PtPd2Al in P4/mmm (on the lattice of PtPd2In) was studied in HSE (remark: without LO-TO splitting), where its highest Γ-point phonon frequency equals 178 cm⁻¹. KLaSn2O6 in Imm2 was studied in BEEF-vdW (remark: without LO-TO splitting), where its highest Γ-point phonon frequency equals 682 cm⁻¹. Within PET-MAD-S 1.6 (machine-learned potential), magnesium fluorosilicate (MgSiF6) in Fm-3m (remark: without LO-TO splitting) is found to have a highest Γ-point phonon frequency of 736 cm⁻¹. Within HSE, Zr2MoAu in P4/mmm (remark: without LO-TO splitting) is found to have a highest Γ-point phonon frequency of 236 cm⁻¹. Within HSE, Hf2WAl3 in R-3m (remark: without LO-TO splitting) is found to have a highest Γ-point phonon frequency of 488 cm⁻¹. Gd3ScN in Pm-3m was studied in MACE-MPA-0 (machine-learned potential) (remark: without LO-TO splitting), where its highest Γ-point phonon frequency equals 239 cm⁻¹. Within GGA-PBEsol, Be2RuH6 in Fm-3m (remark: without LO-TO splitting) is found to have a highest Γ-point phonon frequency of 2214 cm⁻¹. Within SevenNet-l3i5 (machine-learned potential), Mg2ZrTiO6 in C2/m (remark: without LO-TO splitting) is found to have a highest Γ-point phonon frequency of 776 cm⁻¹. La2Rh4NiPdB2 in I4/mmm (-1.5% uniaxial strain along [001]) was studied in GGA-PBEsol (remark: without LO-TO splitting), where its highest Γ-point phonon frequency equals 629 cm⁻¹. Ti3MoSi2 in Fmm2 (+1% uniaxial strain along [010]) was studied in GGA-PBEsol (remark: without LO-TO splitting), where its highest Γ-point phonon frequency equals 467 cm⁻¹. Within GGA-PBEsol, hafnium titanate (HfTiO4) in I4_1/amd (remark: without LO-TO splitting) is found to have a highest Γ-point phonon frequency of 915 cm⁻¹. Zr2SSe2Te in P3m1 was studied in r2SCAN+D3(BJ) (remark: without LO-TO splitting), where its highest Γ-point phonon frequency equals 304 cm⁻¹. Within HSE, TlGa4AlP6 in P3m1 (remark: without LO-TO splitting) is found to have a highest Γ-point phonon frequency of 463 cm⁻¹. Within MACE-MPA-0 (machine-learned potential), Hg4Zn2S3Se3 in P3m1 (remark: without LO-TO splitting) is found to have a highest Γ-point phonon frequency of 283 cm⁻¹. Within r²SCAN, Sr2HfPtO6 in C2/m (+3% biaxial strain in the (001) plane, other dimensions held) (remark: without LO-TO splitting) is found to have a highest Γ-point phonon frequency of 749 cm⁻¹. Within GGA-PBEsol, NbPtSi2 in P4/nmm (remark: without LO-TO splitting) is found to have a highest Γ-point phonon frequency of 360 cm⁻¹.